Computed values

gas-phase reaction Si(NHiPr)(OMe)3 → Si(NH2)(OMe)3 + propene | ωB97M-V//PBE0-D3(BJ) (remark: not checked against measurements) | heat of reaction at 298 K (ΔH, negative if exothermic): 68.5 kJ/mol | Gibbs free energy of reaction at 298 K and 1 bar: 13 kJ/mol | Gibbs free energy of reaction at 500 K and 1 bar: -27 kJ/mol | Gibbs free energy of reaction at 700 K and 1 bar: -67 kJ/mol
gas-phase reaction HfI4 → HfI3 + I | rev-vdW-DF2//PBE0-D3(BJ) (remark: not checked against measurements) | ΔH<sub>rxn</sub> at 298 K: 354.8 kJ/mol
gas-phase reaction WI6 + H2O → WI5(OH) + HI | PBE0-D3(BJ) (remark: not checked against measurements) | heat of reaction at 298 K (ΔH, negative if exothermic): 2.8 kJ/mol | molar reaction entropy Δ_rS_m at 298 K and 1 bar: 20 J/(mol K)
the gas-phase reaction MgEt2 → MgHEt + C2H4 | PBE0-D3(BJ) (remark: not checked against measurements) | heat of reaction at 298 K (ΔH, negative if exothermic): 108.6 kJ/mol | molar reaction entropy Δ_rS_m at 298 K and 1 bar: 139 J/(mol K)
gas-phase reaction MoOI4 → MoOI3 + I | r2SCAN-D4//PBE0-D3(BJ) (remark: not checked against measurements) | ΔH<sub>rxn</sub> at 298 K: 87.6 kJ/mol
gas-phase reaction Si2H6 → SiH3SiH + H2 | RPBE//PBE0-D3(BJ) (remark: not checked against measurements) | ΔH<sub>rxn</sub> at 298 K: 216.6 kJ/mol
the gas-phase reaction AlMe3 + NH3 → AlMe2(NH2) + CH4 | CCSD(T)//PBE0-D3(BJ) (remark: not checked against measurements) | heat of reaction at 298 K (ΔH, negative if exothermic): -104.4 kJ/mol
gas-phase reaction Si(nPr)Cl3 + HF → SiFCl3 + C3H8 | ωB97M(2)//PBE0-D3(BJ) | heat of reaction at 298 K (ΔH, negative if exothermic): -116.6 kJ/mol
vapor-phase HI addition to MoOCl<sub>4</sub> producing Mo(OH)Cl<sub>4</sub>I | PBE0-D3(BJ)//ωB97X-D3(BJ) (remark: not checked against measurements) | heat of reaction ΔH at 298 K: 59.6 kJ/mol
gas-phase reaction CH3CH2SH + Si(O)(OSiH3)2 → Si(OH)(OSiH3)2(SCH2CH3), second reactant: a molecular model of a silanone, which is an Si=O; surface modeled: silica | r2SCAN-D4//ωB97X-D3(BJ) (remark: not checked against measurements) | heat of reaction ΔH at 298 K: -244.8 kJ/mol
the gas-phase reaction SiCl(CH3)3 + Si(OH)(NH2)3 → Si(CH3)3(OSi(NH2)3) + HCl, second reactant: a molecular model of a silanol on nitride; surface modeled: silicon nitride | PW6B95-D3(BJ)//ωB97X-D3(BJ) (remark: not checked against measurements) | heat of reaction ΔH at 298 K: -13.7 kJ/mol
the gas-phase addition MoO2I2 + H2 → Mo(OH)2I2 | CCSD(T)//ωB97X-D3(BJ) (remark: not checked against measurements) | heat of reaction ΔH at 298 K: 38.8 kJ/mol